| Crystal | Space group | Case | Theory | Remark | Energy of substitution [eV] |
|---|---|---|---|---|---|
| rhombohedral InGaAl₂O₆ | R3m, No. 160 | substitutional Si impurity at the In site, 1-in-4 replacement | HSE06 hybrid DFT | doubtful | -0.86 |
| orthorhombic Sr₅Pd₂In | Fmmm, No. 69 | substitutional Ca impurity at the Sr site (3-fold site), 1-in-20 replacement | DFT (PBEsol) | - | -0.04 |
| thortveitite-type indium disilicate | - | substitutional Hg impurity at the In site, 1-in-6 replacement | r2SCAN+rVV10 | - | 5.34 |
| CaCdC2O6 | R-3 | Lu substituting for Ca, 1 in 4 | DFT (PBEsol) | - | 1.04 |
| monoclinic Ag₂FeGeSe₄ | Pm, No. 6 | substitutional Sb impurity at the Ge site, 1-in-4 replacement | HSE06 hybrid DFT | - | 1.15 |
| monoclinic Ti₇CuAl₆ | P2/m, No. 10 | substitutional Mo impurity at the Ti site (site 2 of 4), 1-in-14 replacement | PET-OMat-S (machine-learned potential) | - | 0.31 |
| Cu3Au-type NbIr₃ | - | substitutional Ta impurity at the Ir site, 1-in-24 replacement | r2SCAN meta-GGA | - | 0.66 |
| tetragonal Ir₃Rh | P4/mmm, No. 123 | substitutional Cu impurity at the Ir site (next to 12 Ir), 1-in-24 replacement | HSE06 hybrid DFT | - | 0.58 |